BCaIr (100) surface in C2/m, monoclinic, 10.5 Å thin film by LDA → density of states N(E) averaged over approximately E<sub>F</sub> ± 0.2 eV 0.320 states/eV per atom
Ag3Al in P-6m2, (11-20) surface, 5.8 Å film by AM05 (remark: doubtful) → density of states N(E) averaged over approximately E<sub>F</sub> ± 0.2 eV 0.321 states/eV per atom
Ir<sub>5</sub>Ta (010) surface in Cmmm, orthorhombic, 17.4 Å thin film by LDA → density of states N(E) averaged over approximately E<sub>F</sub> ± 0.2 eV 0.783 states/eV per atom
HfNi2As2 in P-3m1, (11-20) surface, 5.9 Å film by r²SCAN+rVV10 → density of states N(E) averaged over approximately E<sub>F</sub> ± 0.2 eV 0.597 states/eV per atom
Au<sub>4</sub>Cu (110) surface in I4/mmm, tetragonal, 8.1 Å thin film by PBEsol → density of states N(E) averaged over approximately E<sub>F</sub> ± 0.2 eV 0.315 states/eV per atom
NbSiY (100) surface in I4/mmm, tetragonal, 5.9 Å thin film by vdW-DF2 → density of states N(E) averaged over approximately E<sub>F</sub> ± 0.2 eV 1.154 states/eV per atom
ordered Hf<sub>0.5</sub>Ti<sub>0.5</sub>Ni in P2<sub>1</sub>/m, monoclinic by mBEEF → density of states N(E) averaged over approximately E<sub>F</sub> ± 0.2 eV 0.628 states/eV per atom
L12 Ir<sub>3</sub>Ti (311) surface in Pm-3m, cubic, 4.6 Å thin film by vdW-DF-C09 → density of states N(E) averaged over approximately E<sub>F</sub> ± 0.2 eV 1.105 states/eV per atom
GaNi<sub>4</sub>Ta (010) surface in C2/m, monoclinic, 15.5 Å thin film by HSEsol → density of states N(E) averaged over approximately E<sub>F</sub> ± 0.2 eV 0.411 states/eV per atom
Au<sub>2</sub>La<sub>2</sub>Ni (010) surface in C2/m, monoclinic, 6.0 Å thin film by r²SCAN+rVV10 → density of states N(E) averaged over approximately E<sub>F</sub> ± 0.2 eV 0.757 states/eV per atom
TiTa2Ge3Si3 in C2, (001) surface, 20.0 Å film by r²SCAN+rVV10 → density of states N(E) averaged over approximately E<sub>F</sub> ± 0.2 eV 0.465 states/eV per atom
Co<sub>7</sub>Nb<sub>2</sub>, (001)-oriented slab, around 12 Å in thickness by r2SCAN (remark: doubtful) → density of states N(E) averaged over approximately E<sub>F</sub> ± 0.2 eV 1.091 states/eV per atom, spin polarization near the Fermi level -41.96 %, maximum spin magnetic moment on a single atom 1.752 Bohr magnetons
B<sub>2</sub>CRh<sub>2</sub>Y (100) surface in I4/mmm, tetragonal, 3.7 Å thin film by HSE06 → density of states N(E) averaged over approximately E<sub>F</sub> ± 0.2 eV 0.248 states/eV per atom
Ag6InAl in R-3, (11-20) surface, 7.6 Å film by HSE06 → density of states N(E) averaged over approximately E<sub>F</sub> ± 0.2 eV 0.289 states/eV per atom
CoNiTiZn (110) surface in F-43m, cubic, 6.1 Å thin film by HISS → density of states N(E) averaged over approximately E<sub>F</sub> ± 0.2 eV 0.495 states/eV per atom
Ag<sub>2</sub>Pd (001) surface in Pnma, orthorhombic, 9.1 Å thin film by r2SCAN → density of states N(E) averaged over approximately E<sub>F</sub> ± 0.2 eV 0.309 states/eV per atom